First-principles data

* monoclinic CoFe2Mn3 [#6]: PET-OMat-S (machine-learned potential) (remark: without LO-TO splitting) highest Γ-point phonon frequency 306 cm-1
* monoclinic Ir4RuRe [#10]: DFT (PBEsol) ρ_calc 20.90 g/cm³, ⟨dNN⟩ 2.668 Å, a-axis lattice constant 4.681 Å, b-axis lattice constant 2.700 Å, c lattice constant 6.639 Å, cell angle beta (conventional cell) 90.10 deg
* orthorhombic Pb7Lu3 [#65]: hybrid DFT (HSE06) volume 27.8 Å³ per atom
* Co2Ti3O8 [C2/m]: SevenNet-l3i5 (machine-learned potential) compression modulus 132 GPa
* orthorhombic InPd2RuMg3Ge2 [#38]: DFT (PBEsol) enthalpy of formation -0.44 eV atom⁻¹
* Lu5BiTe4 [Immm]: hybrid DFT (HSE06) theoretical energy gap 0.00 eV
* monoclinic Fe2Mn2Sc4Si3Ge [#6], biaxially strained by -1.5% in the (010) plane: HSE12 theoretical energy gap 0.00 eV
* ScGaAl2O6 [P-3m1], +3% uniaxial strain along [0001]: DFT (PBEsol) volume 10.1 Å³ per atom